tetragonal scandium ruthenium nickel silicide (ScRuNiSi₂) in #119, neutral V_Ru center, 25-atom cell by HSE03 => average DOS within approximately ±0.4 eV of the Fermi level 0.359 states/eV per atom
monoclinic hafnium palladium silicide (HfPdSi) in #11 by HISS => average DOS within approximately ±0.4 eV of the Fermi level 0.186 states/eV per atom